Compound & Case & Functional & Ground-state partial charge on barium from Bader analysis [e] \\
\hline
monoclinic hafnium oxide & Ba–W defect pair (Ba$_{Hf}$–W$_{Hf}$), charge 0, atom: Ba with 8 O at 2.37 to 3.26 Å, part of the defect & r²SCAN & 1.58 \\